First-principles data

Mn3 Pt1 (P-4m2, No. 115) / r²SCAN / net magnetic moment μ 0.00 μ_B/atom
ordered Al0.5Ga0.5S (Cm, No. 8) / HSE06+D3 / calculated density 3.016 g/cm^3 / mean distance to the closest neighbouring atom 2.299 Å / cell length a 6.201 Å / unit cell dimension b 10.74 Å / unit cell dimension c 8.240 Å / ∠(a, c) of the conventional cell 104.5 °
Ga1 O4 V1 (C2/m, No. 12) / HSE06 / computed direct band gap 3.764 eV
LiNbO3-type ZnGeO3 (R3c), at 4.5 GPa / r²SCAN / hole effective mass (harmonic mean over directions) 2.449 mₑ
Cu2 O4 Y1 (I41/a, No. 88), (001)-plane biaxial strain: +3% / PBEsol / mean density of states in a window of roughly ±0.4 eV centred on E_F 0.396 states/eV per atom / degree of spin polarisation around E_F 22.04 % / largest local spin magnetic moment μ_spin 0.235 μ_B / E_strain 14.70 meV/atom / mean biaxial stress (tension positive) 7.335 GPa
Fe1 O4 Sb1 (I41md, No. 109), FM / SCAN / largest local spin magnetic moment μ_spin 2.814 μ_B
MgPbSn2Te4 (P2/m) / r²SCAN (remark: doubtful: the gap is so narrow that the bands may be crossed or inverted) / computed bandgap 0.11 eV
TiNi5Cu2 (I4/mmm), -1.6% biaxial strain in the (001) plane / PBEsol (remark: doubtful: the average over energy may be far from the value at the Fermi level itself, and can even change the other way) / mean density of states in a window of roughly ±0.2 eV centred on E_F 0.736 states/eV per atom
Lu5 P1 Se4 (I4/mmm, No. 139) / PBEsol / computed bandgap 0.00 eV
Nb4 Pt3 Rh1 (Pmmm, No. 47) / r²SCAN / calculated density 13.74 g/cm^3 / mean distance to the closest neighbouring atom 2.805 Å / cell length a 3.977 Å / unit cell dimension b 4.057 Å / unit cell dimension c 7.937 Å / mean distance between the platinum site and the 12 closest atoms 2.831 Å
C2 Se1 Te1 Zr4 (P-6m2, No. 187) / PBEsol / elastic constant C33 293.0 GPa / elastic constant C44 130.8 GPa / Poisson's ratio (Voigt–Reuss–Hill average) 0.221 / longitudinal acoustic velocity (polycrystalline average) 6.385 km/s / transverse acoustic velocity v_T in polycrystalline form 3.821 km/s / Debye temperature (elastic) 491.6 K
Ta1 W5 (P4/mmm, No. 123), (001)-plane biaxial strain: -1% / r²SCAN / mean density of states in a window of roughly ±0.2 eV centred on E_F 0.362 states/eV per atom / E_strain 5.401 meV/atom / mean biaxial stress (tension positive) -5.571 GPa
C1 Ga2 Y4 (I4/mmm, No. 139), using the Y4CSn2 cell parameters / HSE06 / mean density of states in a window of roughly ±0.2 eV centred on E_F 0.597 states/eV per atom
Cd1 Ge1 Rb2 Se4 (I-4, No. 82) / SOGGA11 / hole effective mass (harmonic mean over directions) 1.545 mₑ
ordered Hg0.6Zn0.4S (I-4m2, No. 119) / PBEsol / Hill-averaged shear modulus G_H 21.40 GPa / E_VRH 58.04 GPa / elastic constant C11 101.2 GPa / elastic constant C12 39.43 GPa / elastic constant C13 59.56 GPa
Bi2 Se1 (P-3m1, No. 164) / r2SCAN+rVV10 / cell length a 4.332 Å / unit cell dimension c 17.62 Å / calculated density 8.642 g/cm^3 / mean distance to the closest neighbouring atom 2.977 Å
LN-type ZnSnO3 / r²SCAN / atomic volume 11.3 Å³/atom
InB7P6As2 (P3m1), +1.6% biaxial strain in the (0001) plane, other dimensions held / rMS-RPBEl / mean density of states in a window of roughly ±0.4 eV centred on E_F 0.113 states/eV per atom
CaCdC2O6 (R-3), on the lattice of CaMgC2O6 / HSE06 / computed bandgap 6.10 eV
Cs2 H5 In1 (P4/mmm, No. 123), +2% [110] uniaxial strain / BLYP / electron effective mass m* 0.42 mₑ
Nb2 Ti3 V4 (P-3m1, No. 164), (0001)-plane biaxial strain: +2% / r²SCAN (remark: doubtful) / mean distance to the closest neighbouring atom 2.315 Å / shortest V–neighbor distance in the first coordination shell 2.092 Å
F3 Sc1 (Pm-3m, No. 221), under uniaxial strain of -3% in the [110] direction, other dimensions fixed / PBEsol / low-frequency dielectric constant 8.3
Co1 Fe1 Mn1 Pt1 (Imm2, No. 44), under uniaxial strain of -3.6% in the [100] direction, other dimensions fixed / HSE12s (remark: doubtful: it relaxed to a cell whose proportions differ from the given one's by over 8%) / mean density of states in a window of roughly ±0.4 eV centred on E_F 0.329 states/eV per atom / largest local spin magnetic moment μ_spin 4.441 μ_B / E_strain 16.80 meV/atom / axial stress under uniaxial loading (tensile positive) -4.676 GPa
Fe7 Ni3 Pd1 Ru3 (P4mm, No. 99) / PBEsol (remark: doubtful) / atomic volume 11.7 Å³/atom
Au2 U1 (Cmcm, No. 63) / SevenNet-0 (machine-learned potential) (remark: doubtful: it relaxed to a cell whose proportions differ from the given one's by over 8%) / bulk modulus B 95 GPa
Fe2Co2Pt5Au3 (Cm) / r²SCAN / net magnetic moment μ 1.09 μ_B/atom
C6H14AgN4O12 (P-1) / rVV10 / atomic volume 9.3 Å³/atom
VTiNbS6 (R3) / TASK / computed bandgap 0.00 eV
Al1 Eu2 Zn7 (P-4m2, No. 115), +1% [110] uniaxial strain / MACE-MPA-0 (machine-learned potential) / atomic volume 20.1 Å³/atom
K1 Rb1 S4 Sc2 (P-6m2, No. 187) / PET-MAD-S 1.6+D3(BJ) (machine-learned potential) / lowest optical-branch frequency at the BZ center (negative for an imaginary mode) 62.69 1/cm
HfNb2Si2C5 (R3m), -4.5% biaxial strain in the (0001) plane / PBEsol / atomic volume 12.1 Å³/atom
Cu1 Pt3 Si6 (R-3m, No. 166) / MACE-MPA-0 (machine-learned potential) / Hill-averaged shear modulus G_H 22.98 GPa / E_VRH 65.08 GPa / elastic constant C11 145.9 GPa / elastic constant C12 113.7 GPa / elastic constant C13 104.0 GPa / elastic constant C33 246.3 GPa